Calculated properties

Calculations on Ti6Al2C (P4/mmm) with DFT-PBEsol yield an incompressibility of 139 GPa.
With DFT-PBEsol, we obtain for Co$_2$CuAl$_5$ intermetallic (Pm, No. 6) an incompressibility of 136 GPa.
Calculations on Sr$_5$TeS$_3$Se (Cm, No. 8) with DFT-r2SCAN yield an incompressibility of 46 GPa.
Calculations on VRh$_2$Pt intermetallic (P4/mmm, No. 123) with PET-OMAD-S (machine-learned potential) yield an incompressibility of 268 GPa.
With Stillinger-Weber (force field), we obtain for Cd$_3$Zn$_2$Se$_2$Te$_3$ (R3m, No. 160) an incompressibility of 51 GPa.
With PET-OMat-S (machine-learned potential), we obtain for Na$_2$Ca$_2$AsP (P$\bar{4}$m2, No. 115) an incompressibility of 34 GPa.
With rigid-ion Morse (force field), we obtain for Zr3GeO8 (P-43m) an incompressibility of 256 GPa.
Calculations on Ga$_4$PAs$_2$Sb (I$\bar{4}$2m, No. 121) with PET-OMat-S (machine-learned potential) yield an incompressibility of 58 GPa.